First-principles data

an m-HfO2 (111) slab in vacuum (P21/c, 5 cation layers) (with 3 adsorbed HCl per face in a 49 Å² surface unit cell) was studied in r2SCAN+rVV10 (remark: not checked against measurements), where its surface stress σs parallel to the 7.26 Å side of the cell (+ tensile, − compressive) equals -0.03 N/m, its surface stress perpendicular to the 7.26 Å cell edge (tensile positive) equals -0.61 N/m and its unsigned shear surface stress along the cell's 7.26 Å side equals 1.18 N/m.